First-principles data

We ran CHGNet 0.3.0 (machine-learned potential) on La2NiSnO6 in P21/c and found that its bulk modulus B0 is 115 GPa.